[LAK ΔSCF on r²SCAN geometries] In-Ga-O in the amorphous phase (In:Ga at. ratio 3:1), In atom (with a share of the trapped electrons; neighbours O at 2.11, 2.12, 2.17 and 2.19 Å; nearest metal Ga at 2.91 Å; 2.16 Å from the defect) at an O vacancy (charge 0; the missing O was bonded to 2 In and 1 Ga; nearest metals Ga at 1.6 Å, In at 2.2 Å, In at 2.6 Å, Ga at 3.0 Å and In at 3.6 Å) (remark: not checked against measurements; a learned potential made the glass): indium 3d core-level binding energy minus its mean value in the film without defects = -0.44 eV
[LAK ΔSCF on r²SCAN geometries] amorphous oxide with a metal composition of In:Ga:Zn = 5:1:6, In atom (neighbours O at 2.13, 2.18, 2.19, 2.21 and 2.34 Å; H at 2.01 Å; nearest metal Zn at 3.12 Å; 2.01 Å from the defect) at an O vacancy holding two H (charge 0; as two H on metals; the missing O was bonded to 3 In; nearest metals In at 2.0 Å, In at 2.4 Å, In at 2.5 Å, In at 2.6 Å and In at 3.1 Å) (remark: not checked against measurements; a learned potential made the glass; includes a lasting rearrangement of the glass): indium 3d core-level binding energy minus its mean value in the film without defects = -0.17 eV
[r²SCAN ΔSCF] amorphous InGaZnO₄ with a low mass density of 4.75 g cm⁻³, In atom (with a share of the trapped electrons; neighbours O at 2.04, 2.10 and 2.10 Å; nearest metal Zn at 2.79 Å; 1.73 Å from the defect) at an O vacancy (charge 0; the missing O was bonded to 2 In and 1 Ga; nearest metals In at 1.7 Å, Ga at 1.7 Å, In at 1.8 Å, Zn at 3.4 Å and In at 3.8 Å) (remark: not checked against measurements; a learned potential made the glass): indium 3d core-level binding energy minus its mean value in the film without defects = -0.18 eV
[r²SCAN ΔSCF] amorphous In-Ga-Zn oxide (In:Ga:Zn = 2:1:3), In atom (neighbours O at 1.99, 2.02, 2.12, 2.18 and 2.56 Å; nearest metal Zn at 3.20 Å; 2.36 Å from the defect) at an O vacancy (charge +2; the missing O was bonded to 1 In, 1 Ga and 2 Zn; nearest metals Zn at 2.1 Å, Zn at 2.1 Å, In at 2.4 Å, Ga at 2.6 Å and In at 3.0 Å) (remark: not checked against measurements; a learned potential made the glass; without the cell's charged background, about 0.2 eV higher per unit of positive charge): indium 3d core-level binding energy minus its mean value in the film without defects = -0.06 eV
[r²SCAN ΔSCF] amorphous oxide with a metal composition of In:Ga:Zn = 4:1:1, In atom (with a share of the trapped electrons; neighbours O at 2.08, 2.15 and 2.16 Å; nearest metal Zn at 2.74 Å; 1.78 Å from the defect) at an O vacancy holding one H (charge -1; as H on metal; the missing O was bonded to 1 In and 2 Ga; nearest metals Zn at 1.7 Å, In at 1.8 Å, In at 2.3 Å, In at 2.4 Å and Ga at 3.5 Å) (remark: not checked against measurements; a learned potential made the glass; metals trap two of the electrons, and in HSE06 such forms are almost never as stable as charge +1; without the cell's charged background, about 0.2 eV higher per unit of positive charge): indium 3d core-level binding energy minus its mean value in the film without defects = 0.05 eV
[HSE06 ΔSCF on r²SCAN geometries] amorphous oxide with a metal composition of In:Ga:Zn = 10:1:1, In atom (neighbours O at 2.08, 2.11, 2.11, 2.24, 2.29 and 2.52 Å; nearest metal Ga at 3.18 Å; 2.52 Å from the defect) at interstitial H (charge +1; as a hydroxyl; nearest metals In at 2.5 Å, In at 2.6 Å, In at 2.7 Å, In at 2.9 Å and In at 3.1 Å) (remark: not checked against measurements; a learned potential made the glass; includes a lasting rearrangement of the glass; without the cell's charged background, about 0.2 eV higher per unit of positive charge): indium 3d core-level binding energy minus its mean value in the film without defects = 0.29 eV
[LAK ΔSCF on r²SCAN geometries] amorphous oxide with a metal composition of In:Ga:Zn = 1:4:1, In atom (with a share of the trapped electrons; neighbours O at 2.11, 2.22, 2.22, 2.37 and 2.39 Å; nearest metal Ga at 2.77 Å; 1.86 Å from the defect) at an O vacancy holding one H (charge -1; as H on metal; the missing O was bonded to 1 In and 2 Ga; nearest metals Ga at 1.4 Å, In at 1.9 Å, Ga at 2.1 Å, In at 3.4 Å and Ga at 3.5 Å) (remark: not checked against measurements; a learned potential made the glass; metals trap two of the electrons, and in HSE06 such forms are almost never as stable as charge +1; without the cell's charged background, about 0.2 eV higher per unit of positive charge): indium 3d core-level binding energy minus its mean value in the film without defects = -0.80 eV
[HSE06 ΔSCF] a-SiO₂/a-InGaZnO₄ stack (model 2), In atom (bonded to 5 O at 2.04 to 2.47 Å and 1 F at 2.19 Å; bonded to the added F; at the interface) at an O vacancy with added 2 F (charge 0; 2.0 Å into the amorphous InGaZnO4 from the interface) in a stack (remark: atoms' shifts narrowly missed their lab check; one small model of the interface): ΔBE (In 3d, same atom, with defect minus without) = 0.51 eV